Simulation summary

With WC, we obtain for a sheet of WSSe (+3% biaxial strain in its plane) (remark: doubtful) an ionization energy of 5.02 eV.